| Compound | Space group | Case | Theory | Remark | Result |
|---|---|---|---|---|---|
| Ga2SbTe3Se | Cm | - | PET-MAD-S 1.6 (machine-learned potential) | - | highest zone-centre vibration of the computed cell 248.2 cm⁻¹ |
| Ag3Si2 | R-3m | cell parameters taken from Cu3Si2 | PBEsol | - | lowest optical phonon at the zone centre (negative if imaginary) 95.15 cm⁻¹ |
| MoS3 | Imma | -2% biaxial strain in the (001) plane | GFN1-xTB (tight binding) | - | volume 19.1 Å³ per atom |
| ordered SrTe0.25Se0.75 | R-3m | - | optB88-vdW | - | electron effective mass 0.36 electron masses |
| Mg2Ga2O5 | R3m | - | HSE06 | doubtful | hole mass (harmonic mean over directions) 2.440 m_e |
| Ga2B2N2SbAs | Cm | - | r2SCAN | without LO-TO splitting | highest zone-center phonon 830 cm⁻¹ |
| Mg2Hf2AsP3 | Pm | - | r2SCAN+D3(BJ) | - | computed band gap 0.00 eV |
| Sn2NaAgF6 | R3 | - | PBEsol+D3(BJ) | doubtful: it includes the strain energy of another functional's geometry | formation energy -2.08 eV per atom |
| RhCsS2 | R-3m | - | PET-MAD-S 1.6 (machine-learned potential) | - | lowest optical phonon at the zone centre (negative if imaginary) 65.96 cm⁻¹; mean lattice thermal conductivity at 300 K 5.832 W/(m K); lattice thermal conductivity across the c axis at 300 K 7.627 W/(m K); lattice thermal conductivity along the c axis at 300 K 2.241 W/(m K); mean lattice thermal conductivity at 300 K with a single isotope of each element 5.848 W/(m K) |
| ordered CdS0.2Te0.8 | Imm2 | - | MACE-MPA-0 (machine-learned potential) | - | highest zone-centre vibration of the computed cell 241.6 cm⁻¹ |
| LaAuCdSb2 | P3m1 | - | r2SCAN | - | formation energy -0.72 eV per atom |
| SnCdLiNaTe4 | I-4 | - | r2SCAN | - | volume 35.8 Å³ per atom |
| Ti2N | R-3m | at 8 GPa | PBEsol | without LO-TO splitting | highest zone-center phonon 665 cm⁻¹ |
| Pt3Pd5Si4 | I-42m | - | LDA | - | density of states within about 0.4 eV of the Fermi level 0.373 states/eV per atom |
| GaAlNP | P3m1 | - | r2SCAN | without LO-TO splitting | highest zone-center phonon 735 cm⁻¹ |
| Al3Au2Zn | P4/mmm | - | PBEsol | - | volume 16.1 Å³ per atom |
| ordered Hg0.25Zn0.25Cd0.5S0.25Se0.75 | Cm | - | HSE06 | - | volume 26.6 Å³ per atom |
| NbV | Fd-3m | cell parameters taken from TaNb | LDA | doubtful | magnetic moment 0.00 μB per atom |
| AgSiSb | R3m | - | PBEsol | doubtful: the gap is so narrow that the bands may be inverted | electron effective mass 0.20 electron masses |
| Cu3Rh4Ge2 | P-3m1 | - | PBEsol | without LO-TO splitting | highest zone-center phonon 254 cm⁻¹ |
| bismuth oxyselenide | I4/mmm | 2.5 GPa | r2SCAN | - | computed smallest direct gap 1.904 eV |
| PbKCsF6 | P3m1 | biaxially strained by -3% in the (0001) plane, cell otherwise fixed | PBEsol | - | lowest optical phonon at the zone centre (negative if imaginary) -25.48 cm⁻¹; mean electronic relative permittivity 2.486; long-wavelength refractive index (mean over directions) 1.577; birefringence (extraordinary less ordinary index) -0.024 |
| CuCo3Pr2B4 | C222 | - | SCAN+rVV10 | - | magnetic moment 0.46 μB per atom |
| Cs6OTeS | P3m1 | - | optPBE-vdW | - | shear modulus (Hill average) 6.65 GPa; Young's modulus (Hill average) 17.36 GPa; highest zone-centre vibration of the computed cell 224.3 cm⁻¹; Poisson's ratio (Hill average) 0.306; longitudinal speed of sound in a polycrystal 2.322 km/s; transverse speed of sound in a polycrystal 1.228 km/s |
| ZnNiSc2 | Fm-3m | - | PBEsol | - | bulk modulus 100 GPa |
| HfGeSe4 | I4_1/a | uniaxial strain ∥ [100]: -1.2% | PBEsol | - | lowest optical phonon at the zone centre (negative if imaginary) 49.93 cm⁻¹ |
| SnGaTi4N2 | P-6m2 | - | MACE-MPA-0 (machine-learned potential) | - | shear modulus (Hill average) 94.83 GPa; Young's modulus (Hill average) 233.2 GPa; elastic constant C11 267.9 GPa; elastic constant C12 76.68 GPa; elastic constant C13 85.61 GPa; elastic constant C33 260.2 GPa |
| VPd2Cu | P4/mmm | - | rev-vdW-DF2 | - | lowest optical phonon at the zone centre (negative if imaginary) 104.8 cm⁻¹ |
| MoTiCAs | P6_3mc | - | PET-MAD-S 1.6 (machine-learned potential) | - | volume 13.2 Å³ per atom |
| Be3Hg2MgS6 | Cm | - | PBEsol | - | computed band gap 1.60 eV |
| ordered Mg0.5Zn0.5O | P4/mmm | 3/3 SL | r2SCAN | - | volume 9.5 Å³ per atom |
| Hf2NbMo3 | R-3m | - | PBEsol | - | formation energy -0.13 eV per atom |